Computed values

When N on O's site in amorphous Ga-Zn oxide (Ga:Zn = 5:1) (charge +1, as N bonded to an O, with O bonded to Ga at 1.81 Å, and N bonded to Ga at 1.87 Å, Ga at 1.91 Å) is calculated with r²SCAN (remark: a learned potential made the glass), the O-N bond length is 1.530 Å, the highest harmonic wavenumber of the defect's atoms, with the host held is 812 cm-1, the Bader charge of that O is -0.88 e and the Bader charge of that N is -0.82 e.